We ran transition-state theory on r2SCAN-D4//PBE0-D3(BJ) on the gas-phase reaction Sn(OtBu)4 → Sn(OH)(OtBu)3 + Me2C=CH2 (remark: not checked against measurements) and found that its log10 of the HPL rate constant k∞ in s⁻¹ at 200 °C is -9.0, its log10 of the HPL rate constant k∞ in s⁻¹ at 300 °C is -4.9 and its log10 of the HPL rate constant k∞ in s⁻¹ at 400 °C is -1.9.
When the gas-phase reaction Ge(NMe2)4 → GeH(NMe2)3 + MeN=CH2 is calculated with transition-state theory on PBE0-D3(BJ) (remark: not checked against measurements), the log10 of the HPL rate constant k∞ in s⁻¹ at 200 °C is -19.4, the log10 of the HPL rate constant k∞ in s⁻¹ at 300 °C is -13.5 and the log10 of the HPL rate constant k∞ in s⁻¹ at 400 °C is -9.4.
We ran transition-state theory on ωB97M(2)//PBE0-D3(BJ) on the gas-phase reaction BH2(OtBu) → BH2(OH) + Me2C=CH2 (remark: not checked against measurements) and found that its log10 of the HPL rate constant k∞ in s⁻¹ at 200 °C is -12.0, its log10 of the HPL rate constant k∞ in s⁻¹ at 300 °C is -7.4 and its log10 of the HPL rate constant k∞ in s⁻¹ at 400 °C is -4.2.
We ran transition-state theory on ωB97M(2)//PBE0-D3(BJ) on the gas-phase reaction Ga(NEtMe) → GaH + MeN=CHMe (remark: not checked against measurements; the saddle lies below the separated products) and found that its log10 of the HPL rate constant k∞ in s⁻¹ at 200 °C is -2.0, its log10 of the HPL rate constant k∞ in s⁻¹ at 300 °C is 0.8 and its log10 of the HPL rate constant k∞ in s⁻¹ at 400 °C is 2.7.
We ran transition-state theory on ωB97M(2)//PBE0-D3(BJ) on the gas-phase reaction Pb(OMe)4 → PbH(OMe)3 + HCHO (remark: not checked against measurements) and found that its log10 of the HPL rate constant k∞ in s⁻¹ at 200 °C is -8.5, its log10 of the HPL rate constant k∞ in s⁻¹ at 300 °C is -4.7 and its log10 of the HPL rate constant k∞ in s⁻¹ at 400 °C is -2.0.
When the gas-phase reaction SbH2(nPr) → SbH + C3H8 is calculated with transition-state theory on ωB97M-V//PBE0-D3(BJ) (remark: not checked against measurements; the products need a change of spin), the log10 of the HPL rate constant k∞ in s⁻¹ at 200 °C is -6.6, the log10 of the HPL rate constant k∞ in s⁻¹ at 300 °C is -3.1 and the log10 of the HPL rate constant k∞ in s⁻¹ at 400 °C is -0.6.
We ran transition-state theory on PBE0-D3(BJ) on the gas-phase reaction BiH2(NiPr2) → BiH2(NHiPr) + propene (remark: not checked against measurements) and found that its log10 of the HPL rate constant k∞ in s⁻¹ at 200 °C is -13.1, its log10 of the HPL rate constant k∞ in s⁻¹ at 300 °C is -8.4 and its log10 of the HPL rate constant k∞ in s⁻¹ at 400 °C is -5.1.
When the gas-phase reaction ZnH(OEt) → Zn + EtOH is calculated with transition-state theory on r2SCAN-D4//PBE0-D3(BJ) (remark: not checked against measurements), the log10 of the HPL rate constant k∞ in s⁻¹ at 200 °C is -13.8, the log10 of the HPL rate constant k∞ in s⁻¹ at 300 °C is -9.0 and the log10 of the HPL rate constant k∞ in s⁻¹ at 400 °C is -5.6.
When the gas-phase reaction AlCl2(OEt) → AlHCl2 + MeCHO is calculated with transition-state theory on PBE0-D3(BJ) (remark: not checked against measurements; the saddle lies below the separated products), the log10 of the HPL rate constant k∞ in s⁻¹ at 200 °C is -3.0, the log10 of the HPL rate constant k∞ in s⁻¹ at 300 °C is 0.1 and the log10 of the HPL rate constant k∞ in s⁻¹ at 400 °C is 2.0.
When the gas-phase reaction TaCl4(NiPr2) → TaHCl4 + iPrN=CMe2 is calculated with transition-state theory on ωB97M-V//PBE0-D3(BJ) (remark: not checked against measurements; the saddle lies below the separated products), the log10 of the HPL rate constant k∞ in s⁻¹ at 200 °C is -7.0, the log10 of the HPL rate constant k∞ in s⁻¹ at 300 °C is -3.5 and the log10 of the HPL rate constant k∞ in s⁻¹ at 400 °C is -1.0.
We ran transition-state theory on ωB97M-V//PBE0-D3(BJ) on the gas-phase reaction Pb(OEt)4 → PbH(OEt)3 + MeCHO (remark: not checked against measurements) and found that its log10 of the HPL rate constant k∞ in s⁻¹ at 200 °C is -7.4, its log10 of the HPL rate constant k∞ in s⁻¹ at 300 °C is -3.8 and its log10 of the HPL rate constant k∞ in s⁻¹ at 400 °C is -1.3.
When the gas-phase reaction Mo(NEt2)4 → Mo(NHEt)(NEt2)3 + C2H4 is calculated with transition-state theory on ωB97M-V//PBE0-D3(BJ) (remark: not checked against measurements), the log10 of the HPL rate constant k∞ in s⁻¹ at 200 °C is -17.1, the log10 of the HPL rate constant k∞ in s⁻¹ at 300 °C is -11.7 and the log10 of the HPL rate constant k∞ in s⁻¹ at 400 °C is -7.8.
We ran transition-state theory on r2SCAN-D4//PBE0-D3(BJ) on the gas-phase reaction BiH2(OH) → BiH + H2O (remark: not checked against measurements; the products need a change of spin) and found that its log10 of the HPL rate constant k∞ in s⁻¹ at 200 °C is -3.0, its log10 of the HPL rate constant k∞ in s⁻¹ at 300 °C is -0.1 and its log10 of the HPL rate constant k∞ in s⁻¹ at 400 °C is 1.9.
We ran transition-state theory on ωB97M-V//PBE0-D3(BJ) on the gas-phase reaction SbH2(OiPr) → SbH3 + Me2CO (remark: not checked against measurements) and found that its log10 of the HPL rate constant k∞ in s⁻¹ at 200 °C is -11.2, its log10 of the HPL rate constant k∞ in s⁻¹ at 300 °C is -6.9 and its log10 of the HPL rate constant k∞ in s⁻¹ at 400 °C is -3.9.
When the gas-phase reaction TeH(NHtBu) → Te + tBuNH2 is calculated with transition-state theory on CCSD(T)//PBE0-D3(BJ) (remark: not checked against measurements; the products need a change of spin), the log10 of the HPL rate constant k∞ in s⁻¹ at 200 °C is -2.3, the log10 of the HPL rate constant k∞ in s⁻¹ at 300 °C is 0.4 and the log10 of the HPL rate constant k∞ in s⁻¹ at 400 °C is 2.3.
We ran transition-state theory on ωB97M-V//PBE0-D3(BJ) on the gas-phase reaction AlH2(tBu) → AlH3 + Me2C=CH2 (remark: not checked against measurements) and found that its log10 of the HPL rate constant k∞ in s⁻¹ at 200 °C is -0.8, its log10 of the HPL rate constant k∞ in s⁻¹ at 300 °C is 1.5 and its log10 of the HPL rate constant k∞ in s⁻¹ at 400 °C is 3.2.
We ran transition-state theory on r2SCAN-D4//PBE0-D3(BJ) on the gas-phase reaction Ag(NEt2) → AgH + EtN=CHMe (remark: not checked against measurements) and found that its log10 of the HPL rate constant k∞ in s⁻¹ at 200 °C is -3.2, its log10 of the HPL rate constant k∞ in s⁻¹ at 300 °C is -0.3 and its log10 of the HPL rate constant k∞ in s⁻¹ at 400 °C is 1.8.
We ran transition-state theory on ωB97M(2)//PBE0-D3(BJ) on the gas-phase reaction Zr(OtBu)4 → Zr(OH)(OtBu)3 + Me2C=CH2 (remark: not checked against measurements) and found that its log10 of the HPL rate constant k∞ in s⁻¹ at 200 °C is -15.6, its log10 of the HPL rate constant k∞ in s⁻¹ at 300 °C is -10.7 and its log10 of the HPL rate constant k∞ in s⁻¹ at 400 °C is -7.2.
When the gas-phase reaction SbH2(NEt2) → SbH2(NHEt) + C2H4 is calculated with transition-state theory on CCSD(T)//PBE0-D3(BJ) (remark: not checked against measurements), the log10 of the HPL rate constant k∞ in s⁻¹ at 200 °C is -15.1, the log10 of the HPL rate constant k∞ in s⁻¹ at 300 °C is -10.1 and the log10 of the HPL rate constant k∞ in s⁻¹ at 400 °C is -6.6.
We ran transition-state theory on r2SCAN-D4//PBE0-D3(BJ) on the gas-phase reaction GaCl2(NHiPr) → GaHCl2 + HN=CMe2 (remark: not checked against measurements) and found that its log10 of the HPL rate constant k∞ in s⁻¹ at 200 °C is -1.8, its log10 of the HPL rate constant k∞ in s⁻¹ at 300 °C is 0.8 and its log10 of the HPL rate constant k∞ in s⁻¹ at 400 °C is 2.7.
We ran transition-state theory on ωB97M(2)//PBE0-D3(BJ) on the gas-phase reaction Ti(NMe2)3(OMe) → TiH(NMe2)3 + HCHO (remark: not checked against measurements; the saddle lies below the separated products) and found that its log10 of the HPL rate constant k∞ in s⁻¹ at 200 °C is -15.0, its log10 of the HPL rate constant k∞ in s⁻¹ at 300 °C is -10.2 and its log10 of the HPL rate constant k∞ in s⁻¹ at 400 °C is -6.8.
We ran transition-state theory on r2SCAN-D4//PBE0-D3(BJ) on the gas-phase reaction AlH2(SiH3) → AlH + SiH4 (remark: not checked against measurements) and found that its log10 of the HPL rate constant k∞ in s⁻¹ at 200 °C is -6.3, its log10 of the HPL rate constant k∞ in s⁻¹ at 300 °C is -3.0 and its log10 of the HPL rate constant k∞ in s⁻¹ at 400 °C is -0.8.
When the gas-phase reaction ZrCl3(NHtBu) → ZrCl3(NH2) + Me2C=CH2 is calculated with transition-state theory on CCSD(T)//PBE0-D3(BJ) (remark: not checked against measurements), the log10 of the HPL rate constant k∞ in s⁻¹ at 200 °C is -15.3, the log10 of the HPL rate constant k∞ in s⁻¹ at 300 °C is -10.1 and the log10 of the HPL rate constant k∞ in s⁻¹ at 400 °C is -6.4.
We ran transition-state theory on PBE0-D3(BJ) on the gas-phase reaction Ti(NMe2)3(NiPr2) → Ti(NHiPr)(NMe2)3 + propene (remark: not checked against measurements) and found that its log10 of the HPL rate constant k∞ in s⁻¹ at 200 °C is -17.4, its log10 of the HPL rate constant k∞ in s⁻¹ at 300 °C is -12.1 and its log10 of the HPL rate constant k∞ in s⁻¹ at 400 °C is -8.3.